DFT results

| Formula | Space group | Method | Density of states within about 0.2 eV of the Fermi energy [states/eV per atom] | Maximum spin magnetic moment on a single atom [Bohr magnetons] | Largest orbital moment magnitude on any atom [Bohr magnetons] |
|---|---|---|---|---|---|
| Fe<sub>7</sub>CoN<sub>2</sub> | I4/mmm | PBEsol+SOC | 1.143 | 2.963 | 0.098 |